DFT results

- CuBe2GaTe4 (I-4): r2SCAN net magnetic moment 0.00 μB per atom
- Cu₂ZnPtO₄ (Cmmm, No. 65): r2SCAN+U net magnetic moment 0.00 μB per atom
- Co4NiBe3GeSi (R3m): r2SCAN net magnetic moment 0.00 μB per atom
- CsTlCu₂O₂ (P4̄, No. 81): r2SCAN+U net magnetic moment 0.00 μB per atom
- ScAl₃O₆ (Pbcn, No. 60): r2SCAN net magnetic moment 0.00 μB per atom
- HoCu₃CrTi₃O₁₂ (R3̄, No. 148): r2SCAN+U (remark: 4f moments left out) net magnetic moment 0.00 μB per atom
- Bi₂Th₂O₆Se (Pnnm, No. 58): HSE06 net magnetic moment 0.00 μB per atom
- Ca3Sb2 (P312): HSE06 net magnetic moment 0.00 μB per atom
- AcAlO3 (Pm-3m): HSE06 net magnetic moment 0.00 μB per atom
- ordered GeSe₀.₅S₀.₅ (P2₁, No. 4): r2SCAN+rVV10 net magnetic moment 0.00 μB per atom
- SrLaTaVO6 (Pc): r2SCAN+U net magnetic moment 0.00 μB per atom
- HgCd3As2Br2 (Pmma): r2SCAN+rVV10 net magnetic moment 0.00 μB per atom
- Mg₃HfNi₈Ga₄ (Pmmm, No. 47): r2SCAN net magnetic moment 0.00 μB per atom
- PbCu2MoO6 (Pbca): r2SCAN+U net magnetic moment 0.00 μB per atom
- MgNiB₈O₁₄ (Amm2, No. 38): r2SCAN+U net magnetic moment 0.00 μB per atom
- BaCa2SbN (P63/mmc): r2SCAN net magnetic moment 0.00 μB per atom
- Pd₂ThS₄ (I4₁/a, No. 88): r2SCAN net magnetic moment 0.00 μB per atom
- Fe4RuSi5 (R-3m): r2SCAN net magnetic moment 0.00 μB per atom
- Li₂MgSnSe₄ (I4̄m2, No. 119): r2SCAN+rVV10 net magnetic moment 0.00 μB per atom
- GaSe (Fd3̄m, No. 227): HSE06 net magnetic moment 0.00 μB per atom
- Ni5Cu2Be5Zn2 (P4/mmm): r2SCAN net magnetic moment 0.00 μB per atom
- ZnRh₂Te₄ (Fd3̄m, No. 227): r2SCAN+rVV10 net magnetic moment 0.00 μB per atom
- BaNiP₂O₇ (Pnma, No. 62): r2SCAN+rVV10 net magnetic moment 0.00 μB per atom
- Li4Sr3Ge2N6 (C2/m): HSE06 net magnetic moment 0.00 μB per atom
- Ba₃NiO₄ (Pmmm, No. 47): r2SCAN+U net magnetic moment 0.00 μB per atom
- YIn₁₁N₁₂ (Cm, No. 8): r2SCAN+rVV10 net magnetic moment 0.00 μB per atom
- Cu₂GeO₃ (Ama2, No. 40): HSE06 net magnetic moment 0.00 μB per atom
- zircon-type NbBO₄: r2SCAN+rVV10 net magnetic moment 0.00 μB per atom
- B8 BeSe: r2SCAN net magnetic moment 0.00 μB per atom
- Y₂InSi₂ (P4/mbm, No. 127): revTPSS net magnetic moment 0.00 μB per atom
- Ba₈Mn₄O₁₃ (C2, No. 5): r2SCAN+U net magnetic moment 0.00 μB per atom
- Hf₄GeSe₉ (R3̄m, No. 166): r2SCAN+rVV10 net magnetic moment 0.00 μB per atom